DFT results

Si(111), with one H on each top Si atom, etch step (*Si)SiF3 + HCl(g) → *SiH + SiClF3(g) (HCl breaking the last Si-Si back bond), 1.15 nm² cell; transition-state theory on HSE06-D3(BJ)//r2SCAN+rVV10 with a CCSD(T) cluster correction (remark: r2SCAN+rVV10 missed its lab check on barriers); log10 of the rate of crossing the barrier in s⁻¹ (from the gas at 1 Torr, per free site, 25 °C): -28.1; log10 of the rate of crossing the barrier in s⁻¹ (from the gas at 1 Torr, per free site, 250 °C): -15.0; log10 of the rate of crossing the barrier in s⁻¹ (from the gas at 1 Torr, per free site, 600 °C): -7.9; log10 of the rate constant of crossing the barrier in s⁻¹ (from the adsorbed state, 25 °C): -21.8; log10 of the rate constant of crossing the barrier in s⁻¹ (from the adsorbed state, 250 °C): -7.7